With SevenNet-0 (machine-learned potential), we obtain for Pt3ZnO4 (Pm-3n) an average volume per atom of 12.2 A^3/atom.